Simulation summary

Calculations on Ta2NbMo [F-43m, #216] with DFT (r2SCAN) yield a colour parameter L* of 79, a CIE a* of -2, a yellowness (b*) of 1 and a CIELAB chroma of 2.
Calculations on Y2PdZn3Ga4 [P-4m2, #115] with DFT (r2SCAN) yield a colour parameter L* of 80, a CIE a* of -1, a yellowness (b*) of 3 and a CIELAB chroma of 3.
Calculations on Ba2MgAu4Al3 [P-4m2, #115] with DFT (r2SCAN) yield a colour parameter L* of 84, a CIE a* of -2, a yellowness (b*) of 2 and a CIELAB chroma of 3.
With r2SCAN+rVV10, we obtain for CaLa4Te5 [I4/m, #87] a colour parameter L* of 45, a CIE a* of 15, a yellowness (b*) of -1 and a CIELAB chroma of 15.
Calculations on Ca2In5Bi [Pbam, #55] with DFT (r2SCAN) yield a colour parameter L* of 91, a CIE a* of 0.00, a yellowness (b*) of 1 and a CIELAB chroma of 1.
Calculations on AuInAs2 [P2/m] with DFT (r2SCAN) yield a colour parameter L* of 84, a CIE a* of -1, a yellowness (b*) of 2 and a CIELAB chroma of 2.
With r2SCAN+rVV10, we obtain for LiSn3I8 [R-3m] a colour parameter L* of 55, a CIE a* of -3, a yellowness (b*) of -5 and a CIELAB chroma of 6.
Calculations on LaPdSn2 [Cmcm, #63] with DFT (r2SCAN) yield a colour parameter L* of 75, a CIE a* of 2, a yellowness (b*) of 1 and a CIELAB chroma of 2.